Sr2CaSnTe4 (P2/m), neutral Ca vacancy, 32-atom cell / DFT-HSE06 / calculated maximum gap around the Fermi energy 2.165 eV / calculated HOMO-LUMO gap 0.000 eV
AgSbO3 (C2/m), neutral Ag-on-Sb antisite, 30-atom cell / DFT (LDA) / calculated maximum gap around the Fermi energy 0.402 eV / calculated HOMO-LUMO gap 0.402 eV; vs expt.: undoped AgSbO3 (phase not stated): band gap 2.58 eV
Ca3Mg2Cu2P4 (P-3m1), neutral Ca vacancy (9-fold site), 33-atom cell / DFT-HSE06 / calculated maximum gap around the Fermi energy 0.924 eV / calculated HOMO-LUMO gap 0.000 eV
MgCd4Se2Te3 (Cm, #8), neutral Se-site vacancy (site 2 of 2), 30-atom supercell / HSE12s / calculated maximum gap around the Fermi energy 1.316 eV / calculated HOMO-LUMO gap 1.316 eV
K2PbZrSe4 (P2/m), neutral K-on-Zr antisite, 32-atom cell / DFT-HSE06 / calculated maximum gap around the Fermi energy 1.733 eV / calculated HOMO-LUMO gap 0.000 eV
CsK4CuO2Se (P4/mmm, #123) / DFT-PBEsol / calculated maximum gap around the Fermi energy 1.138 eV / calculated HOMO-LUMO gap 1.138 eV
RbK2Cu3As2 (R-3m, #166), P replacing As, 1 in every 8 substituted / DFT-PBEsol / calculated maximum gap around the Fermi energy 1.125 eV / calculated HOMO-LUMO gap 1.125 eV
TlOCl, S substituting for Cl in a sheet, 1 in 8 / DFT-PBEsol (remark: doubtful) / calculated maximum gap around the Fermi energy 0.961 eV
IrN2 (P21/c) / DD-RSH-CAM / calculated maximum gap around the Fermi energy 0.913 eV / calculated HOMO-LUMO gap 0.913 eV
BaLu2O4 (I41/amd, #141) / DSH / calculated maximum gap around the Fermi energy 5.916 eV / calculated HOMO-LUMO gap 5.916 eV
FePO4 (C2221, #20), Co replacing Fe, 1 in every 4 substituted / vdW-DF2 (remark: not the ground state; doubtful) / calculated maximum gap around the Fermi energy 0.409 eV
ordered Cd0.125Zn0.875O (P3m1, #156) / HISS / calculated maximum gap around the Fermi energy 2.406 eV / calculated HOMO-LUMO gap 2.406 eV